## the reaction Si2H6* → 2 SiH3* on Si-terminated NbSi2(10-12) precovered with 13.7 Si per nm², 1.53 nm² cell
r2SCAN+rVV10//rev-vdW-DF2 results
remark: the same calculation in rev-vdW-DF2 missed its lab check on clean surfaces' barriers; the layer has a lower arrangement that the search missed; it binds differently on the clean surface; the clean surface's value is doubtful
coverage-induced shift of the transition-state energy from its clean-surface value, both relative to the gas phase: 1.27 eV

## rhombohedral perovskite lanthanum aluminium oxide, strontium replacing lanthanum, most stable geometry for each charge state
HSE06 results
remark: rough, as the host's stress is far from linear; the supercell may bias an open shell's anisotropy; not checked against measurements
thermodynamic transition level ε(0/-1) relative to the valence band maximum at a hydrostatic volumetric strain of -1.5%: 0.217 eV
thermodynamic transition level ε(0/-1) relative to the valence band maximum at a hydrostatic volumetric strain of +1.5%: 0.229 eV
thermodynamic transition level ε(0/-1) relative to the valence band maximum under +2% biaxial strain in the (001) plane: 0.224 eV
ε(0/-1) − E_VBM for the lowest-energy orientation under [100] uniaxial stress at -1% strain: 0.137 eV
ε(0/-1) − E_VBM for the lowest-energy orientation under [100] uniaxial stress at +1% strain: 0.210 eV